{"compound": "ScNpBr6", "space_group": "No. 12", "method": "r2SCAN+rVV10", "saturation magnetization [T]": 0.18}
{"compound": "Sc5Bi3", "space_group": "Pnma", "method": "r²SCAN", "saturation magnetization [T]": 0.083, "DOS spin polarization at EF [%]": -10}
{"compound": "Nb5S8", "space_group": "No. 149", "method": "r2SCAN+rVV10", "saturation magnetization [T]": 0.018, "DOS spin polarization at EF [%]": 27}
{"compound": "Co2NiSi", "space_group": "No. 225", "method": "r²SCAN", "saturation magnetization [T]": 0.90, "DOS spin polarization at EF [%]": -65}
{"compound": "BaInVF6", "space_group": "P3m1", "method": "r2SCAN+U", "saturation magnetization [T]": 0.17}
{"compound": "Hf3CoNi2", "space_group": "No. 123", "method": "r²SCAN", "saturation magnetization [T]": 0.097, "DOS spin polarization at EF [%]": 21}
{"compound": "Eu2TcH6", "space_group": "No. 225", "method": "r²SCAN", "saturation magnetization [T]": 1.50, "DOS spin polarization at EF [%]": 100}
{"compound": "Ti6CrCo5", "space_group": "No. 65", "method": "r²SCAN", "saturation magnetization [T]": 0.22, "DOS spin polarization at EF [%]": 60}
{"compound": "Co2Pt", "space_group": "Cm", "method": "r²SCAN", "saturation magnetization [T]": 1.31, "DOS spin polarization at EF [%]": -64}
{"compound": "K2NaMoF6", "space_group": "No. 225", "method": "r2SCAN+U", "saturation magnetization [T]": 0.23}
{"compound": "Ba12Zn6Al", "space_group": "No. 204", "method": "r²SCAN", "saturation magnetization [T]": 0.014, "DOS spin polarization at EF [%]": -12}
{"compound": "Rb2CrSe3", "space_group": "Cmcm", "method": "r2SCAN+rVV10", "saturation magnetization [T]": 0.13, "DOS spin polarization at EF [%]": 100}
{"compound": "calcium manganite", "space_group": "No. 63", "method": "r2SCAN+U", "saturation magnetization [T]": 0.68}
{"compound": "CeAsSe", "space_group": "No. 62", "method": "r²SCAN", "saturation magnetization [T]": 0.15, "DOS spin polarization at EF [%]": 85}
{"compound": "SrHgPaCl6", "space_group": "No. 163", "method": "r2SCAN+rVV10", "saturation magnetization [T]": 0.036}
{"compound": "W2Fe3Pt4", "space_group": "No. 12", "method": "r²SCAN", "saturation magnetization [T]": 0.64, "DOS spin polarization at EF [%]": -55}